Compound; Space group; System; Functional; Result
monoclinic gallium oxide; -; gallium-nitrogen pair (Ga_i–N_O), charge +2, at a 3-fold site of O and a 4-fold site of Ga, C1 but nearly Cs symmetry; r2SCAN; "⟨d(N–Ga)⟩ over 2 Ga neighbors of the defect N 1.831 Å; total spin magnetic moment 0 Bohr magnetons"
InGaZnO4 (IGZO); P2/m; nitrogen-fluorine pair (N_O–F_O), Ga and Zn ordered in rows, charge 0, C1 symmetry; r2SCAN; "⟨d(N–Ga)⟩ over 2 Ga neighbors of the defect N 1.884 Å; F-Ga bond distance at the defect site 1.923 Å; total spin magnetic moment 0 Bohr magnetons"